Relaxed structures from a DFT study of an O vacancy near the interface of SiO2 on the polar faces of Al0.25Ga0.75N

They can include metastable forms and reference structures, such as a clean host or a free molecule. Learned potentials proposed many of the starting structures, and made any amorphous part.

A periodic cell (Al20Ga59H6N75O72Si33, charge +1, net moment 1 μB), relaxed in r2SCAN:
265
Lattice="11.4786 0 0 -0.4415 11.4701 0 0.8757 -0.6175 24.9292" pbc="T T T"
N 8.501 7.168 0.423
N 2.286 8.821 0.438
N 9.388 4.142 0.642
N 5.422 7.908 0.647
N 4.611 11.036 0.552
N 6.239 4.881 0.722
N 3.288 5.702 0.685
N 0.153 6.431 0.668
N 7.209 1.885 0.838
N 1.012 3.378 0.819
N 10.735 9.552 0.808
N 7.775 10.295 0.77
N 1.85 0.397 0.85
N 10.352 1.12 0.896
N 4.11 2.688 0.939
Ga 8.025 5.402 1.221
Ga 1.91 7.01 1.249
Ga 10.282 7.701 1.196
Ga 4.086 9.276 1.192
Ga 6.782 0.061 1.31
Ga 3.722 0.832 1.276
Ga 11.137 4.685 1.311
Ga 7.215 8.493 1.264
Al 1.026 10.051 1.266
Al 0.57 1.644 1.442
Ga 8.991 2.38 1.38
Ga 2.76 3.965 1.404
Al 5.007 6.156 1.351
Al 9.462 10.839 1.403
Ga 5.893 3.152 1.476
N 3.687 0.841 3.249
N 8.002 5.438 3.21
N 4.971 6.203 3.25
N 1.938 6.996 3.228
N 10.241 7.708 3.172
N 7.128 8.471 3.212
N 4.072 9.21 3.185
N 1.06 9.971 3.176
N 6.74 0.075 3.259
N 0.587 1.637 3.302
N 8.937 2.397 3.319
N 2.766 3.987 3.334
N 11.132 4.677 3.253
N 9.406 10.785 3.273
N 5.873 3.194 3.385
Ga 0.123 6.467 3.844
Al 5.389 7.975 3.828
Al 2.342 8.746 3.847
Ga 10.74 9.488 3.835
Ga 1.91 0.317 3.854
Ga 10.283 1.116 3.902
Ga 7.17 1.861 3.936
Ga 4.079 2.642 3.912
Ga 0.992 3.429 3.931
Ga 9.356 4.199 3.901
Al 6.282 4.962 3.896
Al 3.223 5.732 3.887
Ga 8.482 7.211 3.857
Ga 7.621 10.262 3.878
Ga 4.534 11.011 3.88
N 5.361 8.016 5.739
N 1.876 0.331 5.799
N 10.255 1.11 5.835
N 4.052 2.639 5.847
N 6.266 4.958 5.797
N 3.173 5.738 5.79
N 0.125 6.435 5.815
N 8.47 7.233 5.812
N 2.344 8.724 5.765
N 10.711 9.496 5.785
N 7.562 10.301 5.832
N 4.537 11.001 5.844
N 7.132 1.831 5.872
N 0.938 3.442 5.864
N 9.388 4.205 5.854
Al 6.7 0.08 6.444
Ga 0.552 1.619 6.442
Ga 8.914 2.39 6.436
Al 11.126 4.692 6.448
Al 1.861 6.972 6.383
Ga 10.251 7.719 6.432
Ga 7.124 8.498 6.444
Al 4.075 9.246 6.401
Ga 0.999 10.013 6.418
Ga 9.368 10.776 6.404
Ga 3.639 0.838 6.453
Ga 5.823 3.164 6.463
Ga 2.729 3.937 6.454
Ga 8.022 5.454 6.479
Ga 4.944 6.239 6.463
N 6.678 0.105 8.335
N 11.104 4.666 8.346
N 1.837 6.949 8.271
N 4.096 9.216 8.304
N 9.351 10.774 8.34
N 3.587 0.884 8.404
N 0.559 1.58 8.386
N 8.888 2.387 8.366
N 5.767 3.204 8.423
N 2.744 3.889 8.402
N 7.953 5.437 8.447
N 10.205 7.733 8.388
N 7.077 8.475 8.415
N 0.984 10.067 8.383
N 4.97 6.241 8.475
Ga 10.226 1.102 8.945
Ga 2.308 8.719 8.908
Ga 7.57 10.288 8.948
Al 1.865 0.357 8.98
Ga 7.11 1.898 9.01
Al 4.039 2.644 9.012
Ga 0.956 3.385 9.027
Ga 9.332 4.162 8.991
Al 6.225 4.923 9.042
Ga 3.141 5.689 8.999
Ga 0.077 6.459 8.989
Ga 10.672 9.518 8.985
Ga 4.468 11.028 8.982
Ga 8.441 7.236 9.064
Al 5.356 8.024 9.053
N 2.279 8.684 10.835
N 1.824 0.356 10.899
N 10.192 1.134 10.861
N 4.017 2.646 10.882
N 9.286 4.119 10.948
N 11.566 6.462 10.918
N 7.59 10.292 10.868
N 4.44 10.982 10.919
N 7.139 1.911 10.96
N 0.898 3.319 10.987
N 6.208 4.926 11.029
N 3.093 5.709 10.975
N 10.662 9.544 10.978
N 8.438 7.225 11.058
N 5.297 8.077 11.068
Ga 1.002 10.012 11.31
Ga 4.864 6.24 11.398
Ga 6.654 0.094 11.453
Al 0.461 1.543 11.517
Al 8.888 2.357 11.534
Ga 11.087 4.667 11.508
Ga 8.007 5.414 11.487
Ga 9.323 10.835 11.468
Ga 3.612 0.862 11.568
Al 1.793 6.981 11.573
Al 3.883 9.321 11.634
Ga 5.737 3.082 11.686
Ga 2.681 3.868 11.668
Ga 10.269 7.73 11.719
Ga 7.142 8.572 11.659
O 6.835 -0.03 13.236
O 11.643 1.09 13.172
O 9.198 2.239 13.245
H 2.673 3.905 13.201
H 10.343 7.904 13.232
O 3.065 9.57 13.189
O 10.78 4.89 13.284
O 3.818 0.912 13.357
O 7.457 8.991 13.43
O 5.572 2.932 13.507
O 9.03 11.114 13.607
Si 10.203 1.157 13.874
O 8.098 5.166 13.889
Si 7.454 10.507 13.983
O 5.447 5.927 14.245
Si 4.657 1.868 14.333
Si 9.742 5.165 14.416
O 3.452 7.591 14.739
Si 3.294 9.207 14.74
Si 6.906 5.665 14.945
O 9.975 6.629 15.077
O 4.682 9.851 15.2
O 3.548 2.617 15.267
Si 4.186 6.311 15.296
O 10.474 1.516 15.446
O 3.076 5.158 15.444
O 5.509 1.035 15.457
O 0.975 3.391 15.506
O 9.869 4.077 15.618
O 7.473 7.047 15.591
O 7.085 10.725 15.555
Si 2.549 3.675 15.868
O 2.144 9.54 15.854
Si 5.508 11.031 15.919
Si 10.985 2.957 15.968
Si 8.973 7.347 16.11
O 6.662 4.734 16.279
O 9.153 8.928 16.294
O 4.94 6.626 16.717
O 11.339 10.153 16.912
Si 1.337 9.54 17.253
Si 9.839 9.857 17.419
O 2.542 3.588 17.479
Si 5.87 5.532 17.497
O 9.285 6.601 17.519
O 5.224 10.824 17.49
O 10.856 2.847 17.634
O 9.363 -0.318 17.836
O 1.245 8.054 17.968
O 4.833 4.626 18.29
O 1.972 10.565 18.355
Si 9.638 2.991 18.603
Si 3.261 4.423 18.647
O 6.965 6.075 18.578
Si 8.564 5.978 18.794
O 9.965 9.048 18.819
O 8.956 4.357 18.875
O 2.402 5.774 18.859
Si 5.592 -0.311 19.056
Si 8.696 0.141 19.261
O 4.685 1.022 19.279
Si 1.662 7.149 19.281
O 7.128 0.078 19.418
O 9.087 1.76 19.373
Si 1.96 -0.323 19.811
O 3.36 3.483 19.93
O 4.653 9.827 19.866
O 2.212 1.25 19.991
O 2.75 7.991 20.106
O 11.438 10.864 20.063
Si 3.677 1.929 20.199
O 9.137 6.593 20.151
O 11.818 6.726 20.188
Si 10.213 9.843 20.221
O 8.927 10.794 20.477
Si 3.472 9.245 20.832
Si 10.446 7.076 21.009
O 2.384 10.438 20.968
O 10.451 8.671 21.271
O 4.362 1.984 21.642
O 5.809 -0.235 22.081
O 3.764 8.739 22.35
O 10.174 6.41 22.485
Si 5.272 1.155 22.662
O 6.253 8.614 23.117
O 5.386 4.184 23.199
O 11.501 4.261 23.245
O 1.627 7.28 23.169
O 10.223 1.915 23.308
O 8.796 4.087 23.313
O 2.781 4.675 23.298
O 7.448 6.257 23.34
O 6.475 1.92 23.429
O 8.853 8.33 23.427
O 8.206 -0.577 23.511
O 1.562 0.868 23.457
O 4.711 6.594 23.496
Ga 6.022 10.339 23.512
O 10.345 10.37 23.539
Si 9.01 6.743 23.6
Si 2.719 8.375 23.568
Ga 7.043 3.715 23.727
Ga 1.226 5.549 23.657
O 1.962 9.831 23.669
O 4.146 0.586 23.758
Si 10.221 3.452 23.76
Si 4.226 5.061 23.813
Si 6.183 7.214 23.8
Ga 11.291 0.598 23.857
Si 8.881 9.849 23.929
Si 2.703 -0.086 24.022
H 8.035 1.247 24.742
H 1.92 2.744 24.723
H 11.563 9.035 24.716
H 5.082 2.132 24.859

A periodic cell (Al20Ga59H6N75O72Si33), relaxed in r2SCAN:
265
Lattice="11.4786 0 0 -0.4415 11.4701 0 0.8757 -0.6175 24.9292" pbc="T T T"
N 8.498 7.155 0.416
N 2.287 8.813 0.438
N 5.417 7.898 0.649
N 4.609 11.028 0.553
N 9.386 4.135 0.655
N 6.231 4.874 0.724
N 3.282 5.697 0.691
N 0.15 6.426 0.669
N 7.206 1.877 0.839
N 1.01 3.374 0.821
N 10.734 9.54 0.809
N 7.772 10.28 0.775
N 1.849 0.392 0.851
N 10.351 1.112 0.896
N 4.107 2.683 0.94
Ga 8.019 5.394 1.21
Ga 1.905 7.006 1.243
Ga 10.275 7.689 1.187
Ga 4.084 9.268 1.186
Ga 6.783 0.051 1.299
Ga 3.722 0.825 1.265
Ga 11.133 4.681 1.307
Al 5.003 6.148 1.35
Ga 7.215 8.478 1.253
Al 1.026 10.044 1.254
Al 0.567 1.637 1.433
Ga 8.99 2.372 1.37
Ga 2.757 3.959 1.403
Al 9.461 10.83 1.391
Ga 5.891 3.146 1.47
N 3.687 0.837 3.246
N 7.998 5.434 3.208
N 1.936 6.991 3.23
N 10.238 7.701 3.172
N 7.126 8.463 3.208
N 4.071 9.204 3.187
N 1.061 9.965 3.172
N 6.739 0.069 3.254
N 0.587 1.634 3.297
N 8.934 2.392 3.315
N 2.765 3.984 3.336
N 11.131 4.675 3.255
N 4.968 6.198 3.252
N 9.404 10.779 3.267
N 5.871 3.189 3.382
Ga 1.91 0.313 3.841
Ga 0.122 6.464 3.843
Al 5.389 7.97 3.824
Al 2.341 8.741 3.844
Ga 10.738 9.482 3.823
Ga 10.28 1.11 3.89
Ga 7.169 1.855 3.929
Ga 4.08 2.636 3.906
Ga 0.99 3.425 3.924
Ga 9.352 4.194 3.892
Al 6.281 4.956 3.889
Al 3.221 5.729 3.886
Ga 8.478 7.205 3.851
Ga 7.619 10.254 3.868
Ga 4.534 11.006 3.872
N 5.362 8.012 5.739
N 1.876 0.329 5.791
N 10.252 1.107 5.826
N 4.053 2.637 5.845
N 9.384 4.203 5.848
N 6.267 4.954 5.792
N 3.173 5.737 5.796
N 0.126 6.434 5.824
N 8.468 7.23 5.808
N 2.344 8.72 5.769
N 10.709 9.493 5.776
N 7.559 10.296 5.826
N 4.537 10.997 5.84
N 7.129 1.828 5.867
N 0.938 3.441 5.861
Al 6.7 0.077 6.438
Ga 3.64 0.835 6.445
Ga 0.549 1.616 6.429
Ga 8.911 2.388 6.427
Ga 2.729 3.932 6.446
Al 11.12 4.686 6.437
Al 1.863 6.969 6.389
Ga 10.243 7.721 6.424
Ga 7.124 8.494 6.448
Al 4.079 9.243 6.396
Ga 0.994 10.014 6.404
Ga 9.364 10.774 6.393
Ga 5.824 3.164 6.463
Ga 8.02 5.453 6.478
Ga 4.952 6.235 6.461
N 6.68 0.103 8.329
N 11.096 4.66 8.337
N 1.846 6.95 8.3
N 4.099 9.214 8.303
N 9.349 10.772 8.327
N 3.589 0.882 8.396
N 0.557 1.582 8.371
N 8.884 2.387 8.356
N 5.768 3.208 8.424
N 2.747 3.888 8.399
N 7.95 5.441 8.443
N 10.196 7.739 8.384
N 7.075 8.47 8.421
N 0.978 10.072 8.372
N 4.983 6.237 8.469
Ga 10.222 1.1 8.932
Ga 11.527 6.452 8.941
Ga 2.31 8.753 8.879
Ga 7.573 10.285 8.949
Al 1.863 0.363 8.967
Ga 7.108 1.898 9.009
Al 4.044 2.641 9.007
Ga 0.955 3.382 9.017
Ga 9.315 4.162 8.994
Ga 3.186 5.672 8.985
Ga 10.664 9.526 8.99
Ga 4.474 11.03 8.977
Al 6.234 4.924 9.072
Ga 8.435 7.228 9.086
Al 5.357 8.016 9.073
N 10.19 1.135 10.839
N 2.268 8.706 10.838
N 1.823 0.367 10.876
N 4.014 2.652 10.873
N 9.279 4.124 10.94
N 11.567 6.466 10.89
N 7.594 10.295 10.862
N 4.434 10.983 10.911
N 7.135 1.908 10.956
N 0.898 3.32 10.975
N 6.22 4.921 11.047
N 3.122 5.713 10.994
N 10.658 9.555 10.977
N 8.453 7.218 11.081
N 5.296 8.081 11.073
Al 1.809 6.968 11.196
Ga 0.985 10.047 11.345
Ga 6.656 0.092 11.45
Al 0.451 1.541 11.506
Al 8.891 2.356 11.518
Ga 11.075 4.651 11.484
Ga 9.316 10.851 11.5
Ga 3.606 0.867 11.553
Ga 8.011 5.407 11.593
Ga 4.904 6.241 11.558
Al 3.896 9.328 11.646
Ga 5.735 3.079 11.699
Ga 2.678 3.852 11.671
Ga 10.265 7.745 11.728
Ga 7.147 8.578 11.664
O 11.636 1.053 13.143
O 6.814 -0.05 13.227
O 9.224 2.252 13.213
H 2.643 3.933 13.197
O 10.79 5.049 13.216
H 10.505 7.921 13.227
O 3.028 9.53 13.182
O 3.768 0.882 13.337
O 7.481 8.996 13.423
O 5.517 2.896 13.506
O 9.014 11.131 13.584
O 8.085 5.223 13.782
Si 10.212 1.175 13.887
Si 7.447 10.509 13.988
O 5.418 5.938 14.169
Si 4.592 1.835 14.337
Si 9.752 5.207 14.378
O 3.389 7.537 14.67
Si 3.282 9.164 14.741
Si 6.885 5.679 14.889
O 9.948 6.661 15.058
O 3.461 2.579 15.238
O 4.688 9.787 15.172
Si 4.151 6.271 15.262
O 5.431 0.974 15.439
O 10.475 1.509 15.436
O 3.048 5.112 15.403
O 0.901 3.397 15.534
O 9.833 4.063 15.479
O 7.061 10.718 15.549
O 7.462 7.038 15.557
Si 2.473 3.644 15.871
O 2.153 9.507 15.862
Si 5.479 10.991 15.92
Si 10.895 2.963 16.061
O 6.612 4.724 16.183
Si 8.95 7.314 16.15
O 9.113 8.895 16.343
O 4.917 6.61 16.658
O 11.328 10.096 16.864
Si 1.315 9.506 17.255
Si 5.87 5.514 17.447
Si 9.835 9.836 17.442
O 2.532 3.566 17.475
O 9.265 6.519 17.512
O 5.176 10.773 17.48
O 10.681 2.921 17.651
O 9.376 -0.357 17.865
O 1.255 8.01 17.945
Si 9.092 2.875 18.246
O 4.817 4.615 18.224
O 1.929 10.53 18.366
O 6.949 6.076 18.512
Si 3.263 4.403 18.63
Si 8.552 5.868 18.81
O 10.049 9.026 18.831
O 2.41 5.753 18.872
O 8.928 4.329 19.038
Si 5.62 -0.351 19.053
Si 8.729 0.191 19.292
O 4.712 0.983 19.288
Si 1.639 7.115 19.275
O 7.148 -0.015 19.404
O 9.14 1.738 19.462
Si 1.945 -0.331 19.822
O 3.409 3.463 19.91
O 4.646 9.79 19.863
O 2.235 1.236 19.98
O 9.076 6.661 20.124
O 2.709 7.975 20.115
O 11.439 10.86 20.133
Si 3.701 1.905 20.178
O 11.792 6.708 20.174
Si 10.21 9.829 20.239
O 8.911 10.74 20.491
Si 3.455 9.226 20.815
Si 10.402 7.064 20.965
O 2.392 10.434 20.974
O 10.456 8.651 21.291
O 4.361 1.972 21.641
O 5.809 -0.243 22.084
O 3.756 8.723 22.343
O 10.155 6.385 22.461
Si 5.271 1.149 22.654
O 6.243 8.605 23.127
O 5.375 4.169 23.211
O 1.617 7.275 23.184
O 8.794 4.099 23.349
O 11.506 4.237 23.272
O 2.772 4.668 23.309
O 7.434 6.24 23.341
O 6.468 1.91 23.441
O 10.189 1.897 23.352
O 8.839 8.309 23.438
O 1.557 0.864 23.468
O 4.704 6.584 23.501
Ga 6.023 10.332 23.502
O 7.765 10.883 23.532
Ga 1.213 5.544 23.645
Si 9.005 6.717 23.575
Si 2.717 8.368 23.558
O 10.348 10.347 23.567
Ga 7.039 3.706 23.714
O 1.961 9.823 23.681
O 4.146 0.579 23.762
Ga 11.284 0.585 23.842
Si 10.215 3.441 23.765
Si 4.218 5.052 23.815
Si 6.178 7.202 23.799
Si 8.878 9.828 23.928
Si 2.703 -0.091 24.017
H 8.034 1.242 24.742
H 1.917 2.743 24.724
H 11.56 9.023 24.717
H 5.083 2.129 24.859

A periodic cell (Al20Ga59H6N75O72Si33, charge +1, net moment 1 μB), relaxed in r2SCAN:
265
Lattice="11.4786 0 0 -0.4415 11.4701 0 0.8757 -0.6175 24.9292" pbc="T T T"
N 8.502 7.153 0.426
N 2.293 8.814 0.451
N 4.614 11.031 0.565
N 9.392 4.134 0.665
N 6.236 4.873 0.738
N 3.287 5.696 0.707
N 0.157 6.426 0.686
N 5.422 7.899 0.665
N 1.016 3.373 0.836
N 10.74 9.541 0.824
N 7.777 10.284 0.79
N 1.858 0.392 0.861
N 10.356 1.111 0.909
N 7.211 1.877 0.851
N 4.113 2.681 0.951
Ga 8.025 5.393 1.222
Ga 10.281 7.689 1.199
Ga 4.09 9.27 1.198
Ga 6.787 0.051 1.313
Ga 3.728 0.825 1.279
Ga 11.139 4.68 1.32
Ga 1.912 7.007 1.258
Ga 7.221 8.479 1.263
Al 1.034 10.044 1.266
Al 0.574 1.636 1.444
Ga 8.996 2.371 1.383
Ga 2.764 3.958 1.415
Al 5.008 6.149 1.364
Al 9.467 10.83 1.406
Ga 5.896 3.145 1.483
N 8.006 5.431 3.222
N 1.943 6.989 3.249
N 10.246 7.699 3.188
N 7.135 8.461 3.222
N 4.078 9.203 3.204
N 1.069 9.963 3.189
N 6.747 0.066 3.271
N 3.695 0.835 3.262
N 0.594 1.63 3.311
N 8.942 2.389 3.33
N 11.139 4.672 3.272
N 4.976 6.196 3.269
N 9.412 10.776 3.284
N 5.879 3.186 3.398
N 2.774 3.981 3.352
Al 5.397 7.968 3.836
Ga 10.746 9.48 3.835
Ga 1.918 0.311 3.853
Ga 10.288 1.108 3.902
Ga 7.177 1.852 3.94
Ga 4.087 2.634 3.918
Ga 0.998 3.422 3.935
Ga 9.36 4.192 3.903
Al 6.29 4.954 3.901
Al 3.229 5.726 3.899
Ga 0.13 6.462 3.855
Ga 8.486 7.203 3.863
Al 2.349 8.739 3.858
Ga 7.628 10.251 3.88
Ga 4.542 11.004 3.884
N 1.885 0.325 5.806
N 10.262 1.102 5.842
N 6.277 4.951 5.809
N 3.183 5.732 5.815
N 0.135 6.43 5.843
N 8.478 7.226 5.826
N 5.373 8.008 5.757
N 2.353 8.714 5.791
N 10.718 9.489 5.793
N 7.57 10.291 5.843
N 7.139 1.824 5.882
N 4.062 2.632 5.861
N 0.948 3.435 5.876
N 9.394 4.198 5.863
N 4.546 10.993 5.857
Al 6.711 0.072 6.449
Ga 0.558 1.61 6.441
Ga 8.922 2.382 6.438
Al 11.13 4.679 6.447
Al 1.872 6.962 6.404
Ga 10.253 7.717 6.437
Al 4.09 9.239 6.408
Ga 1.002 10.011 6.414
Ga 9.375 10.77 6.405
Ga 3.649 0.83 6.455
Ga 5.835 3.159 6.471
Ga 2.739 3.926 6.456
Ga 8.032 5.448 6.488
Ga 4.963 6.23 6.468
Ga 7.135 8.49 6.46
N 6.692 0.096 8.344
N 1.856 6.937 8.325
N 4.111 9.207 8.321
N 9.363 10.765 8.345
N 3.599 0.877 8.411
N 0.568 1.575 8.388
N 8.897 2.378 8.37
N 5.782 3.202 8.437
N 2.757 3.882 8.416
N 11.107 4.65 8.351
N 10.207 7.733 8.404
N 7.087 8.464 8.441
N 0.989 10.066 8.389
N 7.965 5.435 8.459
N 4.996 6.232 8.493
Ga 10.234 1.093 8.948
Ga 2.32 8.747 8.877
Al 1.874 0.358 8.98
Ga 7.121 1.891 9.016
Al 4.058 2.633 9.016
Ga 0.965 3.372 9.029
Ga 9.328 4.152 9.002
Ga 3.2 5.66 8.987
Ga 11.53 6.438 8.953
Ga 10.678 9.521 9.004
Ga 7.586 10.281 8.959
Ga 4.486 11.028 8.985
Al 6.252 4.915 9.074
Ga 8.447 7.222 9.098
Al 5.369 8.013 9.081
N 2.276 8.689 10.835
N 1.837 0.358 10.897
N 10.203 1.126 10.859
N 4.029 2.647 10.884
N 11.576 6.444 10.909
N 7.608 10.287 10.875
N 4.448 10.975 10.922
N 7.147 1.903 10.966
N 0.913 3.31 10.99
N 9.291 4.113 10.95
N 3.144 5.71 11.018
N 10.679 9.549 11.001
N 6.237 4.916 11.059
N 8.466 7.212 11.101
N 5.299 8.069 11.109
Al 1.817 6.954 11.176
Ga 1.011 10.036 11.34
Ga 6.67 0.086 11.459
Al 0.463 1.532 11.53
Al 8.901 2.347 11.534
Ga 11.086 4.632 11.507
Ga 4.927 6.227 11.496
Ga 9.33 10.843 11.517
Ga 3.622 0.861 11.565
Ga 8.033 5.396 11.599
Ga 5.75 3.067 11.709
Ga 2.691 3.836 11.682
Ga 10.283 7.737 11.744
Ga 7.163 8.575 11.679
Al 3.889 9.331 11.65
O 2.942 9.582 13.149
O 6.829 -0.043 13.236
O 11.64 1.057 13.172
O 9.224 2.252 13.234
H 2.664 3.937 13.205
H 10.563 7.904 13.237
O 3.786 0.896 13.347
O 10.789 4.966 13.251
O 7.492 8.997 13.434
O 5.538 2.911 13.518
O 9.02 11.131 13.614
O 8.08 5.186 13.774
Si 10.213 1.176 13.909
Si 7.45 10.509 14.004
O 5.409 5.951 14.087
Si 4.607 1.852 14.345
Si 9.74 5.171 14.396
O 3.39 7.555 14.549
Si 3.243 9.181 14.695
Si 6.864 5.68 14.843
O 9.928 6.652 15.013
O 4.655 9.809 15.093
O 3.478 2.606 15.239
Si 4.135 6.295 15.182
O 3.033 5.14 15.339
O 5.438 0.988 15.452
O 10.46 1.528 15.463
O 0.901 3.413 15.474
O 7.44 7.046 15.497
O 9.819 4.076 15.56
O 7.03 10.702 15.559
Si 2.47 3.673 15.832
O 2.145 9.47 15.852
Si 5.443 10.979 15.899
Si 10.921 2.976 16.058
O 6.565 4.74 16.141
Si 8.929 7.355 16.072
O 9.116 8.938 16.23
O 4.894 6.645 16.578
O 11.331 10.102 16.84
Si 1.31 9.499 17.248
O 2.498 3.618 17.435
Si 5.828 5.553 17.395
Si 9.82 9.855 17.365
O 5.098 10.722 17.445
O 9.245 6.616 17.463
O 10.858 2.905 17.662
O 9.376 -0.315 17.76
O 1.231 8.012 17.949
O 4.778 4.676 18.196
O 1.933 10.527 18.348
O 6.923 6.112 18.445
Si 3.234 4.418 18.613
O 8.836 4.31 18.704
Si 8.524 5.891 18.705
O 9.967 9.042 18.76
O 2.364 5.748 18.891
Si 5.585 -0.365 19.012
Si 9.917 3.116 18.982
Si 8.701 0.217 19.169
O 7.124 0.016 19.285
O 4.678 0.967 19.253
O 9.05 1.783 19.289
Si 1.622 7.128 19.285
Si 1.937 -0.351 19.809
O 3.398 3.444 19.863
O 4.652 9.789 19.863
O 2.208 1.222 19.976
O 9.081 6.541 20.076
O 2.714 7.976 20.104
O 11.43 10.807 20.093
Si 3.682 1.89 20.159
O 11.77 6.745 20.183
Si 10.152 9.836 20.171
O 8.894 10.814 20.391
Si 3.459 9.223 20.816
Si 10.355 7.055 20.946
O 2.388 10.427 20.964
O 10.31 8.649 21.229
O 4.361 1.962 21.613
O 5.815 -0.242 22.083
O 3.755 8.718 22.341
O 10.12 6.392 22.443
Si 5.269 1.151 22.645
O 6.238 8.61 23.144
O 5.375 4.173 23.221
O 1.618 7.278 23.196
O 10.209 1.904 23.348
O 11.495 4.263 23.277
O 2.773 4.665 23.325
O 6.466 1.914 23.433
O 8.792 4.091 23.353
O 7.428 6.241 23.354
O 1.561 0.863 23.481
O 4.699 6.588 23.519
O 8.835 8.31 23.461
Ga 6.027 10.341 23.509
O 7.772 10.886 23.538
Si 8.998 6.719 23.586
Si 2.724 8.367 23.566
O 10.353 10.345 23.571
Ga 7.037 3.705 23.727
Ga 1.22 5.548 23.661
O 1.973 9.825 23.687
O 4.147 0.588 23.758
Si 10.219 3.445 23.776
Si 4.219 5.054 23.83
Si 6.175 7.206 23.814
Ga 11.288 0.583 23.856
Si 8.883 9.831 23.942
Si 2.71 -0.089 24.026
H 1.924 2.742 24.739
H 11.566 9.024 24.732
H 8.04 1.24 24.754
H 5.086 2.123 24.869
